Simulation summary

Calculations on the dissociation of adsorbed SiHBr3 into adsorbed SiBr3 and H on Mo(110) with harmonic transition-state theory on r2SCAN+rVV10//rev-vdW-DF2 (remark: the same calculation in rev-vdW-DF2 missed its lab check on barriers; it probably has a faster way to split; the saddle is mainly another motion than the bond's breaking; further bonds break past the saddle) yield a log10 of the rate constant of the forward reaction in s⁻¹ at 200 °C of 9.6, a log10 of the rate constant of the forward reaction in s⁻¹ at 300 °C of 10.0, a log10 of the rate constant of the forward reaction in s⁻¹ at 400 °C of 10.3, a log10(k_rev/s⁻¹) at 300 °C, per site at unit coverages of -2.1 and a log10 of the reactive uptake coefficient per gas-surface collision at T = 300 °C of 0.0.
Calculations on an O atom (bonded to 2 In and 1 Ga; 3.68 Å from the defect) at interstitial H (charge -1; as a hydroxyl; nearest metals Ga at 2.4 Å, In at 2.7 Å, Ga at 2.7 Å, In at 2.9 Å and Ga at 3.2 Å) in amorphous InGaZnO4 generated with a cooling rate of 3 K/ps with DFT-r2SCAN (remark: not checked against measurements; a learned potential made the glass; it may ionize in a larger cell; metals trap two of the electrons, and in HSE06 such forms are almost never as stable as charge +1; without the cell's charged background, about 0.2 eV higher per unit of positive charge; with the core hole its sign may differ) yield an O 1s BE shift (initial state only) vs. mean O BE of the defect-free film of -0.34 eV and an initial-state O 1s core-level binding energy shift relative to the same atom in the defect-free structure of 0.10 eV.
Calculations on the gas-phase reaction Cu(nacnac)(C2Me2) → Cu(nacnac) + butyne (C2Me2: 2-butyne, butyne: 2-butyne, nacnac: N,N'-dimethyl-2,4-pentanediiminato) with ωB97M-V//PBE0-D3(BJ) (remark: this method missed its lab check) yield a bond dissociation enthalpy at 298 K of 112.1 kJ mol⁻¹, a ΔG_r at 298 K and 1 bar of 61 kJ mol⁻¹, a ΔG_r at 500 K and 1 bar of 25 kJ mol⁻¹ and a ΔG_r at 700 K and 1 bar of -10 kJ mol⁻¹.
Calculations on NbCl5 precursor or reactant on an unpassivated cubic TaN (100) surface, distorted (0.65 intact molecules per nm²) with r2SCAN+rVV10 (remark: distant slab atoms move, so it may depend on the cell's size; the thin slab distorts; the surface is metastable, as it has a lower form) yield an E_def,surf of 1.71 eV, an energy cost of distorting the adsorbate from its free geometry to its adsorbed geometry of 2.80 eV, an interaction energy (E_int) of the distorted fragments, adsorbate and surface of -11.03 eV, a nonlocal vdW term of the adsorption energy of -0.83 eV, an adsorption-induced change in zero-point energy of 0.04 eV and a highest harmonic vibrational frequency of the adsorbate of 344 cm-1.
With transition-state theory on r2SCAN+rVV10, we obtain for (3-aminopropyl)triethoxysilane adsorbed on amorphous SiO2 with 4.1 OH/nm² (1.45 nm² surface unit cell, gas-phase pressure of 10 Pa) (remark: not checked against measurements; one patch of a glass that a learned potential made; the slab has a lower form) a log10 of the equilibrium fractional coverage by the intact molecule at 250 °C, ignoring reactions of -1.5.
Calculations on a single rhodium atom on the (110) face of copper with RPBE (remark: the same calculation in r2SCAN+rVV10 missed its lab check on metal adatoms) yield an E_ad, free-atom reference (negative for exothermic adsorption) of -3.989 eV.
Calculations on BH2OC(CF3)(CHC(CF3)(O))* → BHOC(CF3)(CHC(CF3)(O))* + H* on Rh(211) with RPBE//rev-vdW-DF2 (remark: not checked against measurements) yield a reaction energy relative to isolated adsorbed species, without coadsorbate interactions of -0.50 eV.
Calculations on ZrO2:Mg (Pca2₁, 3.12% cation-site substitution, 1.56% of O sites vacant for charge balance) ((111)-oriented film at -1% biaxial strain, single Zr31MgO63 special quasirandom structure, lowest unconstrained polarization-switching path found for 32 formula units) with DFT (LDA) (remark: not checked against measurements) yield a switching barrier E_b of 20.9 meV per formula unit.
Calculations on the H-loss channel forming SeF⁻ in DEA to gaseous SeHF with B2GP-PLYP-D3(BJ)//ωB97X-D3(BJ) (remark: not checked against measurements) yield a 0 K thermochemical threshold energy of 0.78 eV.
With r2SCAN+rVV10//rev-vdW-DF2, we obtain for the SiCl3CH2CHCH2* → SiCl2CH2CHCH2* + Cl* step on the Ni-terminated δ-Ni2Si(100) slab (axes b < a < c) (remark: the same calculation in rev-vdW-DF2 missed its lab check) an activation energy from the adsorbed reactant of 0.41 eV and an E_TS − E(gas-phase reactant) of -1.61 eV.
Calculations on a pair of neutral Br and Zr atoms in vacuum (lowest electronic state found, relative to the separated-atom limit) with scalar-relativistic Hartree-Fock (remark: not checked against measurements) yield an interaction potential at an internuclear distance of 2.2 Å of -2.228 eV.
With r2SCAN-D4//ωB97X-D3(BJ), we obtain for the gas-phase dissociative electron attachment e⁻ + Co(MeCp)(CO)2 → Co(CO)2⁻ + MeCp (remark: not checked against measurements; the double hybrid and the other functionals disagree; a ground state's spin is unsure) a 0 K thermochemical threshold energy of 2.71 eV.
With r2SCAN-D4//ωB97X-D3(BJ), we obtain for the gas-phase dissociative ionization e⁻ + RuCp(allyl)(CO) → Ru(allyl)(CO) + Cp⁺ + 2 e⁻ (remark: not checked against measurements) a 0 K thermochemical threshold energy of 12.36 eV.
With r2SCAN + Boltzmann transport with a constant mean free path, we obtain for Li in Fm-3m (r2SCAN structure) (remark: this method missed its lab check) an apparent carrier concentration from the magnitude of the mean Hall coefficient at 295 K of 5.09 ×10²² cm⁻³ and a μ_Hall/ℓ (T = 295 K, MFP ℓ in nm) of 1.27 cm²/Vs.
With G₀W₀@r2SCAN + r2SCAN relaxation energies, we obtain for N on F's site in rutile MgF2 in P42/mnm (remark: the host's gap may be too narrow; not converged with the cell's size; not checked against measurements) a (1-/2-) charge transition level above the VBM of 10.53 eV.
With DFT-HSE06, we obtain for SrIrIn2 in Cmcm (r2SCAN structure, axes a < c < b) a ballistic conductance per unit area across the (001) plane of 0.464 ×10¹⁵ S/m², a ballistic conductance per unit area across the (100) plane of 0.518 ×10¹⁵ S/m², a ballistic conductance per unit area across the (010) plane of 0.262 ×10¹⁵ S/m², a ballistic conductance per unit area across the (110) plane of 0.495 ×10¹⁵ S/m², a ballistic conductance per unit area across the (101) plane of 0.507 ×10¹⁵ S/m² and a ballistic conductance per unit area across the (011) plane of 0.425 ×10¹⁵ S/m².
With ωB97M-V//ωB97X-D3(BJ), we obtain for the gas-phase dissociation ZnEt(OSiMe3)⁺ → ZnEt + OSiMe3⁺ (rearranged) (remark: not checked against measurements) a ΔE_diss(0 K) of 1.78 eV.
With r2SCAN+rVV10, we obtain for the reaction O-H* + HfCl4 → O-HfCl3* + HCl on amorphous TiO2 with 4.1 OH/nm² (1.46 nm² surface unit cell) (remark: one patch of a glass that a learned potential made) a H–Cl separation at the saddle point for the bond that forms of 1.43 Å, a Hf–O separation at the saddle point for the bond that forms of 2.10 Å, an O–H separation at the saddle point for the bond that breaks of 1.42 Å, a Hf–Cl separation at the saddle point for the bond that breaks of 3.12 Å, a lower limit of the transition-state imaginary frequency of 336 cm-1 and a ΔZPE‡ relative to the separated reactants of -0.08 eV.
With r2SCAN+rVV10, we obtain for Mg/Ti co-substituted wurtzite Al0.67Sc0.33N with cation-site fractions of 8.33% Mg and 8.33% Ti (σ = 0, Al24Sc16Ti4Mg4N48 SQS (one configuration), homogeneous P reversal, wurtzite → h-BN-like → inverted wurtzite) a mean distance moved by the anions relative to the cations of 0.917 Å and an effective anion charge averaged over the switching path of -3.10 e.
With DFT-HSE06, we obtain for Ge on B's site beside a vacancy of N in free-standing monolayer h-BN (remark: such values missed their lab check) a (2+/1+) charge transition level above the VBM of -1.10 eV, a (+2/+1) charge transition level relative to the vacuum level of -7.67 eV, a (1+/0) charge transition level above the VBM of 0.81 eV, a (+1/0) charge transition level relative to the vacuum level of -5.76 eV, an acceptor ionization energy (0/1-) of 4.84 eV and a (0/-1) charge transition level relative to the vacuum level of -1.73 eV.
With B2GP-PLYP-D3(BJ)//ωB97X-D3(BJ), we obtain for the gas-phase dissociation Ru(acac)(CO)2 → Ru(CO)2 + acac (acac: acetylacetonato) (remark: not checked against measurements) a bond dissociation energy at 0 K of 4.33 eV.
With ωB97X-D3(BJ), we obtain for the gas-phase oxidative addition IrCp + Si2H6 → Ir(SiH3)2Cp a Hirshfeld (stockholder) charge of iridium in the product of 0.07 e.
Calculations on one Xe atom in hydrogenated amorphous silicon carbonitride (a-SiCN:H, 39 at.% H, Si36N22C28H54 cell) (at the bottleneck in one periodic cell, closest contact 2.32 Å between Xe of the gas and H of the glass, opening centred 2.03 Å from the nearest atom of the undisturbed structure) with r2SCAN+rVV10 (remark: not checked against measurements; the glass is a bond-switching model) yield a permeation energy barrier ΔE_perm (top of the easiest pathway through the glass, with the free gas as zero) of 1.52 eV, an overall diffusion barrier along the optimal minimum-energy path (MEP) through the glass, referenced to the lowest-energy site of 1.31 eV and a ΔZPE (permeation barrier) of 0.01 eV.
Calculations on the gas-phase dissociation Ge(NMe2)4 → Ge(NMe2)3 + NMe2 with PBE0-D3(BJ)//ωB97X-D3(BJ) (remark: not checked against measurements) yield a bond dissociation energy at 0 K of 2.90 eV.
With r2SCAN+rVV10, we obtain for HfO2:Ca (Pca2₁, 3.12% cation-site substitution, 1.56% of O sites vacant for charge balance) (biaxially strained (+2%) (001) film, single Hf31CaO63 SQS, coherent polarization reversal, O-crossing path through Pbcm (cation planes traversed)) a mean distance moved by the anions relative to the cations of 0.722 Å and an effective anion charge averaged over the switching path of -2.08 e.
With r2SCAN+rVV10, we obtain for one Ir atom on free-standing monolayer 1H-MoS2 with a 21.8° tilt boundary of pentagons and heptagons, with Mo-Mo bonds (at the transition state for passing through) a structural deformation energy of the sheet of 3.41 eV.
With transition-state theory on PBE0-D3(BJ), we obtain for the gas-phase reaction P(OEt)3 → P(OH)(OEt)2 + C2H4 (remark: not checked against measurements) a log10 of the high-pressure-limit unimolecular rate constant k∞ in s⁻¹ at 200 °C of -13.8, a log10 of the high-pressure-limit unimolecular rate constant k∞ in s⁻¹ at 300 °C of -9.1 and a log10 of the high-pressure-limit unimolecular rate constant k∞ in s⁻¹ at 400 °C of -5.7.
Calculations on the gas-phase reaction SnMe3(OEt) → SnMe3 + OEt with ωB97M(2)//PBE0-D3(BJ) (remark: not checked against measurements) yield a bond dissociation enthalpy at 298 K of 349.4 kJ mol⁻¹.
Calculations on the Vac_C defect in C in Fd-3m (charge -2, spin 1, about C3v symmetry, nucleus: C with 4 C at 1.49 to 1.55 Å, 1.49 Å from the atom with the most spin, mean of 3 alike) with PBEsol on HSE06 geometries (remark: not a gapped ground state in this method) yield a ¹³C isotropic hyperfine parameter a_iso of -5.84 MHz, a dipolar ¹³C hyperfine coupling constant T (A∥ = a_iso + 2T) of 0.73 MHz and a Voronoi spin population of the atom of 0.003 electrons.
With LAK on r2SCAN geometries, we obtain for an O atom (bonded to 3 In and 1 Zn; 2.62 Å from the defect) at an O vacancy (charge 0; the missing O was bonded to 2 In, 1 Ga and 1 Zn; nearest metals Ga at 1.7 Å, Zn at 1.7 Å, In at 2.5 Å, In at 3.0 Å and Ga at 3.5 Å) in amorphous In-Ga-Zn oxide (In:Ga:Zn = 5:1:3) (remark: such values missed their lab check; a learned potential made the glass; the sign means little, as η is near 1) a ¹⁷O quadrupolar coupling constant C_Q of -1.99 MHz.
Calculations on the gas-phase dissociative electron attachment e⁻ + SiMe3(iPr) → SiMe2(iPr) + CH3⁻ with PBE0-D3(BJ)//ωB97X-D3(BJ) (remark: not checked against measurements) yield a 0 K thermochemical threshold energy of 3.86 eV.
With DFT-r2SCAN, we obtain for an In atom (neighbours O at 2.09, 2.13, 2.15, 2.60 and 2.61 Å; nearest metal Zn at 3.04 Å; 2.01 Å from the defect) with the most spin in its sphere at an O vacancy (charge +1; the missing O was bonded to 2 In and 2 Zn; nearest metals Zn at 1.8 Å, Zn at 1.9 Å, In at 2.0 Å, In at 2.4 Å and Ga at 3.7 Å) in amorphous In-Ga-Zn-O (In:Ga:Zn = 2:1:1) (remark: not checked against measurements; a learned potential made the glass; it may ionize in a larger cell; this method's Ga and In couplings were 30 to 70% too small in two measured radicals; the isotropic part lacks core polarization; this form is never the stable one in HSE06) a ¹¹⁵In isotropic hyperfine coupling constant of 1909 MHz, a smallest-magnitude eigenvalue of the In-115 hyperfine matrix of 1871 MHz, a ¹¹⁵In HFCC (intermediate-magnitude principal component) of 1874 MHz and a ¹¹⁵In hyperfine coupling tensor principal component (largest in magnitude) of 1983 MHz.